DFT results

Task: estimate the r2SCAN+rVV10 result for NiY6Br10 in P-1, triclinic.
Answer: calculated band gap 0.56 eV

Task: estimate the r²SCAN result for CoGeS in P21/c, monoclinic.
Answer: calculated band gap 0.22 eV

Q: What does r²SCAN give for Sn2Ca3O7 in Cmcm, orthorhombic?
A: The calculated band gap is 3.33 eV.

Task: estimate the r²SCAN result for Al2MgGeN4 in I-42m, tetragonal.
Answer: calculated band gap 3.95 eV

Task: estimate the r2SCAN+U result for MnTlF4 in C2/c, monoclinic.
Answer: calculated band gap 1.98 eV

Task: estimate the r²SCAN result for Mo2AgLaO8 in I-4, tetragonal.
Answer: calculated band gap 2.82 eV

Task: estimate the r²SCAN result for TaCaSbO6 in P-31c, trigonal.
Answer: calculated band gap 3.80 eV

Q: What does r²SCAN give for CaLaO(BO3) in Pnma?
A: The calculated band gap is 4.38 eV.

Q: What does r²SCAN give for 2H-NbLiS2 in P63/mmc, hexagonal?
A: The calculated band gap is 0.82 eV.

Task: estimate the r²SCAN result for ordered Hf0.25Zr0.75C in Pm-3m, cubic.
Answer: calculated band gap 0.00 eV

Task: estimate the r2SCAN+U result for FeNa4O4 in P-1, triclinic.
Answer: calculated band gap 1.06 eV

Task: estimate the r²SCAN result for RhSe2 in Pnma, orthorhombic.
Answer: calculated band gap 0.00 eV
In experiments on it, the optical gap is 0.6 eV (IrSe2 structure, polycrystal, n-type).

Task: estimate the r2SCAN+U result for Mn2CaO4 marokite.
Answer: calculated band gap 2.26 eV

Task: estimate the r2SCAN+rVV10 result for GaMg2AgSe4 in I-42m, tetragonal.
Answer: calculated band gap 1.99 eV

Task: estimate the r2SCAN+rVV10 result for CaSeO4·2H2O in C2/c, monoclinic.
Answer: calculated band gap 4.96 eV

Task: estimate the r²SCAN result for δ-YH2 in Fm-3m.
Answer: calculated band gap 0.00 eV